Computed values

optPBE-vdW run on K6Hg3O in No. 12 finished: density of states within about 0.2 eV of the Fermi level = 0.575 states/eV per atom
DFT (PBEsol) run on HfTaNb in P3m1 (remark: without LO-TO splitting) finished: highest zone-center phonon frequency = 141 cm⁻¹
PET-OMat-S (machine-learned potential) run on K2WO2F4 in C2/m finished: volume = 16.5 Å³ per atom
SevenNet-l3i5 (machine-learned potential) run on Sr2RuGa in R3m finished: formation energy = -0.30 eV per atom
HISS run on Pb4S2SeTe in No. 119 finished: computed band gap = 0.59 eV
DFT (PBEsol) run on ZnNiP in No. 129 finished: formation energy = -0.37 eV per atom
HISS+SOC run on Y6WO12 in No. 148, under biaxial strain of -1.5% in the (11-20) plane finished: computed band gap = 5.10 eV
hybrid DFT (HSE06) run on Rh2PdZn3 in No. 123, under biaxial strain of -0.5% in the (100) plane finished: computed band gap = 0.00 eV
DFT (PBEsol) run on AgCu2 in No. 71 finished: electron-phonon coupling constant λ = 0.149, electrons' mean free path at 300 K = 34.18 nm
DFT (r2SCAN) run on SrTl2P2 in C2/m finished: density = 6.643 g/cm³, mean distance to the nearest neighbour = 2.788 Å, mean distance from Tl to its 4 nearest neighbours = 2.746 Å
LDA (VWN) run on Y3Te2Se in No. 164 finished: computed band gap = 0.00 eV
v2-sregTM run on Cr2Ni3Pt3 in No. 69 finished: density of states within about 0.4 eV of the Fermi level = 1.111 states/eV per atom, spin polarisation near the Fermi level = 66.81 %, largest spin moment on one atom = 2.753 μB
hybrid DFT (HSE06) run on Pb5S4Te in No. 166 (remark: without LO-TO splitting) finished: highest zone-center phonon frequency = 231 cm⁻¹
DFT (r2SCAN) run on CdAgCu in No. 107 finished: density = 9.684 g/cm³, mean distance to the nearest neighbour = 2.691 Å, lattice constant a = 3.171 Å, lattice constant c = 9.680 Å, mean distance from the Cd site to its 12 nearest neighbours = 2.918 Å
PBE0 run on LaInCN2O2 in P3m1, on the lattice of LaYCN2O2 finished: computed band gap = 3.93 eV
mBJ run on CaV2O6 in C2/m finished: computed band gap = 3.58 eV
DFT (LDA) run on Mg2GaSi in No. 38 finished: formation energy = -0.14 eV per atom
DFT (PBEsol) run on IrAsTe in No. 29 (remark: doubtful) finished: static dielectric constant = 25.2
BEEF-vdW run on SrCaHg2Sn2 in No. 156 finished: formation energy = -0.43 eV per atom
DFT (PBEsol) run on titanium orthosilicate (TiSiO4) in No. 13 finished: mean electron effective mass = 1.53 electron masses
PBEsol+DMFT run on TiPt4Al3 in No. 123 finished: largest lasting moment of a d shell in the paramagnet = 0.157 μB, largest instantaneous moment of a d shell = 1.546 μB, mass enhancement of the quasiparticles = 1.077
MACE-MPA-0+D3(BJ) (machine-learned potential) run on Hg3ZnTe4 in Amm2, at 4 GPa (remark: without LO-TO splitting) finished: highest zone-center phonon frequency = 188 cm⁻¹
HSE06+D3 run on H4SnNCl3 in No. 146, external pressure of 1.5 GPa (remark: without LO-TO splitting) finished: highest zone-center phonon frequency = 3457 cm⁻¹
DFT (r2SCAN) run on LaIrAs in No. 109 finished: lowest optical phonon at the zone centre (negative if imaginary) = 61.10 cm⁻¹
DFT (PBEsol) run on indium gallium zinc oxide (InGaZnO4) in No. 160, (0001) biaxial strain, ε_∥ = -3%, ε_⊥ = 0 finished: energy relative to the unstrained cell = 30.55 meV/atom, mean in-plane stress, positive in tension = -14.00 GPa
PBEsol+D3(BJ) run on Rb2SeCl4IBr in I4mm finished: volume = 28.3 Å³ per atom
mBEEF run on TaW3 in No. 71, (001) biaxial strain, ε_∥ = +2%, ε_⊥ = 0 finished: density of states within about 0.2 eV of the Fermi level = 0.367 states/eV per atom, mean Fermi velocity = 7.900 10⁵ m/s, energy relative to the unstrained cell = 24.92 meV/atom, mean in-plane stress, positive in tension = 12.38 GPa
MACE-MPA-0 (machine-learned potential) run on MgCdZn2S4 in Amm2 finished: formation energy = -0.91 eV per atom
MACE-MPA-0 (machine-learned potential) run on Sr2FeCuO6 in No. 148, in the unit cell of Sr2FeAuO6 finished: lowest optical phonon at the zone centre (negative if imaginary) = 52.16 cm⁻¹
hybrid DFT (HSE06) run on Cd3N2 in C2/m finished: volume = 15.1 Å³ per atom
DFT (PBEsol) run on Mg2YLu2In in P3m1 finished: formation energy = -0.23 eV per atom
HISS+SOC run on PdPtSn4 in No. 123 finished: density of states within about 0.2 eV of the Fermi level = 0.230 states/eV per atom